{"compound": "zircon-type ScAsO4", "method": "DFT (LDA)", "formation energy [eV per atom]": -2.49}
{"compound": "rhombohedral barium tungsten oxide (Ba3W2O9)", "space_group": "#167", "system": "Lu_Ba, 1-in-6 replacement", "method": "DFT (r2SCAN)", "net spin moment of the cell [μB]": 1, "largest spin moment on one atom [μB]": 0.202}
{"compound": "orthorhombic HfZn2Ga2 intermetallic", "space_group": "#63", "system": "(110) surface plane, t_film = 7.6 Å", "method": "DFT (r2SCAN)", "remark": "doubtful", "density of states within about 0.2 eV of the Fermi level [states/eV per atom]": 0.295}
{"compound": "orthorhombic InGa5P3As3", "space_group": "#25", "system": "Sn_As (site 1 of 2), 1-in-6 replacement", "method": "PBEsol+D3(BJ)", "remark": "doubtful: it includes the strain energy of another functional's geometry", "substitution energy [eV]": 1.42}